Computed values

Formula & Symmetry & Case & Functional & Calculated bandgap [eV] & measured \\
\hline
InSb$_3$S$_2$Te$_4$ & Pm & under biaxial strain of +2% in the (001) plane, other dimensions fixed & GW (G0W0@HSE06) & 0.7 & - \\
ScPtAuCu & Pmmm & lattice fixed to that of ScPtNiCu & GGA-PBEsol & 0.0 & - \\
NbCo$_2$ & P6$_3$/mmc & ε$_{biax}$ = -0.8% in the (0001) plane & rVV10 & 0.0 & unstrained NbCo2 (MgCu2 type, Fd-3m): band gap = 0 eV (a metal, no gap) \\
V2Ru3Ir3 & R-3m & +5.4% shear strain between [0001] and [11-20] & HSE06 & 0.0 & - \\
zinc-blende cadmium(II) telluride & F-43m & - & r²SCAN & 1.2 & band gap = 1.45 eV (bulk) \\
Y$_6$AgIn$_5$ & Cmmm & uniaxial strain ε = -0.8% along [001] & GGA-PBEsol & 0.0 & - \\
In2Al4Sb3As3 & P3m1 & on the lattice of Ga2Al4Sb3As3 & HSE06 & 0.4 & - \\
Zr2Ru3Ni & R-3m & - & r²SCAN & 0.0 & - \\
Hf$_3$SSe$_2$Te$_3$ & P3m1 & under biaxial strain of +1.6% in the (0001) plane, other dimensions fixed & LDA & 0.0 & - \\
LiYbAg$_2$Sb$_2$ & P-3m1 & - & HSE06 & 0.0 & - \\
CdGaBiTe & R3m & lattice fixed to that of CdGaSbTe & HSE03 & 0.0 & - \\
HfRuGe & Pnma & under biaxial strain of +1% in the (100) plane, other dimensions fixed & GGA-PBEsol & 0.0 & - \\
Zr$_3$MoC$_4$ & R-3m & - & GGA-PBEsol & 0.0 & - \\
GeSi$_5$C$_6$ & P-4m2 & - & LDA & 1.3 & - \\
IrIn$_2$ & Fm-3m & lattice fixed to that of IrPb$_2$ & HSE06 & 0.0 & - \\
LaLu$_5$IrSe$_2$ & Amm2 & lattice fixed to that of LaLu$_5$IrTe$_2$ & HSE06 & 0.0 & - \\
InGa3Sb3As7 & R3m & - & HSE06 & 0.0 & - \\
LiFeN & Pmn21 & - & AM05+SOC & 0.0 & - \\
B8 beryllium selenide & - & at 2 GPa & evGW0@r2SCAN & 1.1 & BeSe (F-43m) at ambient pressure: band gap = 4.0 eV \\
rhombohedral molybdenum(IV) sulfide & - & +4.5% shear, axes [1-100] and [0001] & HSE06+D3 & 1.6 & - \\
CaAg$_2$Si$_2$ & I4/mmm & - & HSE06 & 0.0 & - \\
ZrW$_2$Se$_8$ & P-3m1 & - & LDA & 0.2 & - \\
WNi$_7$ & Fm-3m & +2.4% strain along the [111] axis, no transverse cell relaxation & r²SCAN & 0.0 & - \\
Ag$_2$CoI$_4$ & P-42m & uud state & r2SCAN+rVV10 & 1.4 & - \\